Computed values

crystal	space group	theory	mean distance from Fe to its 6 nearest neighbours [Å]
SrCuFeCoF8	Cmm2	DFT (PBEsol)	2.008